Calculated properties

| formula | symmetry | system | method | conduction band minimum below the vacuum level [eV] |
|---|---|---|---|---|
| BaCuS<sub>3</sub>Y(100) | Cmcm | top layer BaCuS3Y, then BaCuS3Y, from the bulk band edges | hybrid DFT (HSE06) | 2.57 |
| AlGaSb<sub>2</sub>(101) | I-42d | top layer a half-occupied layer of Sb, then Ga, Sb and Al, from the bulk band edges | r2SCAN+rVV10 | 3.62 |
| AgAlTeS | I212121 | (011) surface, ending in Ag over Te, from the bulk band edges | hybrid DFT (HSE06) | 3.82 |
| Mg2VN3 | C2/c | (111) surface, ending in N over Mg2VN2, from the bulk band edges | hybrid DFT (HSE06) | 2.78 |
| InPS<sub>4</sub>(100) | I-4 | top layer S, then S and InP, from the bulk band edges | DFT (r2SCAN) | 3.82 |
| Ag<sub>2</sub>BaS<sub>2</sub>(10-11) | P-3m1 | top layer Ag, then S, from the bulk band edges | hybrid DFT (HSE06) | 2.78 |
| PbPo(111) | Fm-3m | top layer a half-occupied layer of Pb, then Po, from the bulk band edges | r2SCAN+rVV10 | 3.70 |
| Mg<sub>2</sub>OSe(100) | Pmmn | top layer Mg<sub>2</sub>OSe, then Mg<sub>2</sub>OSe, from the bulk band edges | DFT (r2SCAN) | 1.92 |